First-principles data

* Zr2FeAgF11 (#12): r²SCAN+U energy of formation -3.37 eV per atom
* Zn4Rh2Ba3 (#12): DFT-r2SCAN energy of formation -0.30 eV per atom
* In2ZnBa3 (#65): DFT-r2SCAN energy of formation -0.40 eV per atom
* GdKP2O7 (#5): DFT-r2SCAN energy of formation -2.84 eV per atom
* Np3SrRb4O12 (#229): r²SCAN+U energy of formation -2.83 eV per atom
* RhGeSbO6 (#163): DFT-r2SCAN energy of formation -1.38 eV per atom
* PuLa2Rb3O6 (#12): DFT-r2SCAN energy of formation -2.78 eV per atom
* AuAg4Pd (#12): DFT-r2SCAN energy of formation -0.09 eV per atom
* Cu13Pd2 (#2): DFT-r2SCAN energy of formation -0.04 eV per atom
* Ti5Cr5La9CaO30 (#1): r²SCAN+U energy of formation -3.37 eV per atom
* NbCrO4 (#60): r²SCAN+U energy of formation -2.76 eV per atom
* Ag2IrSc3 (#65): DFT-r2SCAN energy of formation -0.57 eV per atom